| compound | symmetry | system | theory | result |
|---|---|---|---|---|
| CeCo₂Ge₂ | I4/mmm | (100) face, 8.0 Å film | PBEsol+SOC | magnetic moment per atom 0.04 μB/atom |
| KSrBrI₂ | Cmcm | - | r²SCAN | length of lattice vector a 4.744 Å; b 15.42 Å; c-axis lattice parameter 11.23 Å |